Calculated properties

- polar orthorhombic (Pca21) ZrO2 with Ba on 6.25% of the cation sites and compensating vacancies on 3.12% of the O sites, clamped to the polar phase's (001) plane at 0% biaxial strain, in its own lowest orientation, one quasi-random Zr30Ba2O62 cell: r2SCAN (remark: not checked against measurements) shortest axis of the pseudocubic unit cell 5.072 angstrom, middle pseudocubic lattice parameter 5.160 angstrom, pseudocubic long-axis length 5.331 angstrom
- hydroxylated rutile SnO$_2$(110) (4.7 terminal OH nm⁻², 4.7 bridging OH nm⁻²), reaction O-H* + O-ZnEt* → (O)2Zn* + C2H6 (later ligand exchange; following O-H* + ZnEt2 → O-ZnEt* + C2H6; the grafted Zn is bonded to one O and one OH of the surface), 1.29 nm² slab cell: r2SCAN+rVV10 (remark: sensitive to the slab's thickness) zero-point energy correction to the activation energy -0.13 eV, ZPE contribution to the reaction energy, taken to the separated products -0.04 eV
- Pca2₁ HfO$_2$ with 12.5% Ce on the cation sites, in-plane lattice fixed to the polar phase's (111) plane at -2% biaxial strain, most stable orientation of this phase, one Hf$_{28}$Ce$_4$O$_{64}$ special quasirandom structure: r2SCAN (remark: not checked against measurements) shortest axis of the pseudocubic unit cell 5.064 angstrom, middle pseudocubic lattice parameter 5.092 angstrom, pseudocubic long-axis length 5.239 angstrom
- amorphous In2O3, In atom (bonded to 5 O; 3.72 Å from the defect) at interstitial H (charge +1; as a hydroxyl; nearest metals In at 2.5 Å, In at 2.6 Å, In at 2.7 Å, In at 2.8 Å and In at 2.9 Å): r2SCAN (remark: such values missed their lab check, which had only other elements; a learned potential made the glass) C_Q(¹¹⁵In) 220 MHz, quadrupolar asymmetry 0.89
- anatase (titanium dioxide), Cr incorporated on the Ti sublattice, charge 0, spin 1, about C2v symmetry, nucleus: O with 2 Ti at 1.90 to 1.96 Å and 1 Cr at 1.95 Å, 1.95 Å from the atom with the most spin, mean of 2 alike: PBEsol on HSE06 geometries isotropic ¹⁷O HFCC 2.43 MHz, anisotropic part b of the ¹⁷O hyperfine interaction (A∥ = a$_{iso}$ + 2b) 1.62 MHz, ¹⁷O NQCC -2.27 MHz, Voronoi atomic spin population ρ 0.031 electrons
- amorphous Ga-Zn-O with Ga:Zn = 2:1, O atom (bonded to 2 Ga and 1 Zn at 1.81 to 1.94 Å), quenched structure 5, no defects: LAK on r2SCAN geometries (remark: such values missed their lab check; a learned potential made the glass) ¹⁷O C_Q 4.60 MHz
- gaseous Rh(CO)2, name: dicarbonylrhodium: binary-encounter-Bethe (BEB) theory on G0W0 levels//ωB97X-D3(BJ) (remark: not checked against measurements) total cross section for ionization by electron impact at 70 eV 13.0 Å², total cross section for ionization by electron impact at 100 eV 13.0 Å², total cross section for ionization by electron impact at 200 eV 10.8 Å², total cross section for ionization by electron impact at 500 eV 6.67 Å², total cross section for ionization by electron impact at 1000 eV 4.12 Å²
- amorphous Ga-Zn-O with Ga:Zn = 1:2, O atom (bonded to 1 Ga and 3 Zn; 3.16 Å from the defect) at an O vacancy holding two H (charge 0; as two H on metals; the missing O was bonded to 4 Zn; nearest metals Zn at 1.6 Å, Zn at 1.8 Å, Zn at 2.3 Å, Zn at 2.6 Å and Zn at 3.4 Å): r2SCAN (remark: such values missed their lab check; a learned potential made the glass) ¹⁷O C_Q 3.28 MHz, quadrupolar asymmetry 0.37